Computed values

a dielectric-dependent hybrid with spin–orbit coupling gives the junction between LaScO3 and LaY0.75In0.25O3, pseudomorphic on LaInO3(001) a VBM of LaScO3 relative to LaY0.75In0.25O3 of 0.0541 eV, a calculated band gap Eg of LaScO3 of 6.05 eV and a calculated band gap Eg of LaY0.75In0.25O3 of 6.30 eV. HSE06 with spin–orbit coupling predicts that the junction between MgS0.625Se0.125Te0.25 and InP, pseudomorphic on InP(110) has a VBM of MgS0.625Se0.125Te0.25 relative to InP of -0.823 eV, a calculated band gap Eg of MgS0.625Se0.125Te0.25 of 3.03 eV and a calculated band gap Eg of InP of 1.38 eV. HSE06 with spin–orbit coupling gives the junction between Ga0.75In0.25N and In0.0625Al0.25Ga0.6875N, pseudomorphic on GaN(10−10) (remark: this method failed a lab check: barrier for holes) a VBM of Ga0.75In0.25N relative to In0.0625Al0.25Ga0.6875N of 0.341 eV. HSE06 with spin–orbit coupling predicts that the junction between GaSb and In0.3125Al0.25Ga0.4375As0.75Sb0.25, pseudomorphic on GaSb(001) has a VBM of GaSb relative to In0.3125Al0.25Ga0.4375As0.75Sb0.25 of 0.318 eV and a calculated band gap Eg of GaSb of 0.589 eV. HSE06 with spin–orbit coupling predicts that the junction between In0.125Al0.1875Ga0.6875As and Ge, pseudomorphic on Ge(110) has a VBM of In0.125Al0.1875Ga0.6875As relative to Ge of -0.611 eV, a calculated band gap Eg of In0.125Al0.1875Ga0.6875As of 1.40 eV and a calculated band gap Eg of Ge of 0.716 eV. HSE06 with spin–orbit coupling gives the junction between Ge and In0.3125Al0.6875As0.25P0.75, pseudomorphic on GaAs(110) a VBM of Ge relative to In0.3125Al0.6875As0.25P0.75 of 1.30 eV, a calculated band gap Eg of Ge of 0.711 eV and a calculated band gap Eg of In0.3125Al0.6875As0.25P0.75 of 2.08 eV. a dielectric-dependent hybrid with spin–orbit coupling predicts that the junction between SrTi0.75Sn0.25O3 and CaSnO3, pseudomorphic on SrTiO3(001) has a VBM of SrTi0.75Sn0.25O3 relative to CaSnO3 of 0.778 eV, a calculated band gap Eg of SrTi0.75Sn0.25O3 of 3.81 eV and a calculated band gap Eg of CaSnO3 of 5.19 eV. a dielectric-dependent hybrid with spin–orbit coupling predicts that Sr0.5Pb0.5Zr0.25Ti0.75O3/KNbO3 on Sr0.5Pb0.5Zr0.25Ti0.75O3(001) has a VBM of Sr0.5Pb0.5Zr0.25Ti0.75O3 relative to KNbO3 of 0.767 eV, a calculated band gap Eg of Sr0.5Pb0.5Zr0.25Ti0.75O3 of 2.71 eV and a calculated band gap Eg of KNbO3 of 2.92 eV. a dielectric-dependent hybrid with spin–orbit coupling predicts that the junction between β-Ga1.5In0.5O3 and β-Al0.25In0.25Ga1.5O3, pseudomorphic on β-Ga1.5In0.5O3(−201) (remark: this method failed a lab check: barrier for holes) has a VBM of β-Ga1.5In0.5O3 relative to β-Al0.25In0.25Ga1.5O3 of 0.0955 eV. a dielectric-dependent hybrid with spin–orbit coupling predicts that the junction between β-In0.25Al0.75GaO3 and β-Ga1.5Al0.5O3, pseudomorphic on β-Ga1.5Al0.5O3(010) (remark: this method failed a lab check: barrier for holes) has a VBM of β-In0.25Al0.75GaO3 relative to β-Ga1.5Al0.5O3 of -0.00410 eV. a dielectric-dependent hybrid with spin–orbit coupling gives the junction between β-Al1.25In0.25Ga0.5O3 and β-Ga2O3, pseudomorphic on β-Ga2O3(001) (remark: this method failed a lab check: barrier for holes) a VBM of β-Al1.25In0.25Ga0.5O3 relative to β-Ga2O3 of -0.231 eV. a dielectric-dependent hybrid with spin–orbit coupling gives Ba0.5Sr0.5HfO3/Ba0.5Pb0.5HfO3 on SrSnO3(001) a VBM of Ba0.5Sr0.5HfO3 relative to Ba0.5Pb0.5HfO3 of -0.855 eV, a calculated band gap Eg of Ba0.5Sr0.5HfO3 of 5.99 eV and a calculated band gap Eg of Ba0.5Pb0.5HfO3 of 3.98 eV.